First-principles data

Within r2SCAN meta-GGA, a chlorine atom occupying a carbon lattice site in 4H-SiC (4H polytype, charge +1, Cs symmetry, atom: the defect's Cl, with 4 Si as neighbours) (remark: the ground state's spin is unsure) is found to have a largest principal self-force constant with all other atoms frozen of 11.4 eV/Å², an on-site force constant along the intermediate principal axis (all other atoms fixed) of 11.0 eV/Å² and a minimum principal value of the onsite force-constant tensor Φ_ii (all other atoms clamped) of 8.95 eV/Å².